Computed values

DFT (PBEsol) gives Al8Fe4Y in No. 139 (+1.6% biaxial strain in (001), no Poisson relaxation) a net magnetization of 0.41 μ_B/atom.

DFT (LDA) predicts that Fe2Ge3 in No. 116 (constrained to the Ru2Ge3 lattice) has a net magnetization of 0.00 μ_B/atom.

DFT (r2SCAN) predicts that VCoOF5 in No. 144 has a net magnetization of 0.38 μ_B/atom.

DFT (PBEsol) gives Ti2NbHfO8 in No. 65 a net magnetization of 0.06 μ_B/atom.

PBE+U predicts that InAuEu in No. 62 has a net magnetization of 2.39 μ_B/atom.

DFT (PBEsol) predicts that cubic double perovskite strontium nickel molybdate ([001]–[110] shear strain: +4.5%) (remark: doubtful) has a net magnetization of 0.20 μ_B/atom.

DFT (PBE) gives Rb2MnSe2 in Ibam (on the lattice of Rb2MnS2) a net magnetization of 1.00 μ_B/atom.

DFT (PBEsol) gives Zr2CrN3 in No. 139 a net magnetization of 0.45 μ_B/atom.

DFT (PBE) gives PdPtFe2 in No. 47 a net magnetization of 1.62 μ_B/atom.

PBEsol+U predicts that a sheet of SnGeRhVTe6 (+4.8% equibiaxial in-plane strain) has a net magnetization of 0.20 μ_B/atom.

DFT (PBE) predicts that TaNb3Co8 in R3m (+2% biaxial strain in the (0001) plane, other dimensions held) has a net magnetization of 0.20 μ_B/atom.

LAK predicts that V3HfO8 in No. 6 has a net magnetization of 0.25 μ_B/atom.

DFT (LDA) predicts that NiPtFeMn in No. 65 (pressurized to 1.5 GPa) (remark: doubtful) has a net magnetization of 0.81 μ_B/atom.

DFT (r2SCAN) gives Ag2Co2TeO6 in C2/m a net magnetization of 0.00 μ_B/atom.

HSE03 predicts that VWS3Se in No. 156 (+3% strain applied along the [11-20] axis) has a net magnetization of 0.17 μ_B/atom.

DFT (PBEsol) predicts that Hf3V2 in P3m1 (on the lattice of Hf3Ta2) has a net magnetization of 0.38 μ_B/atom.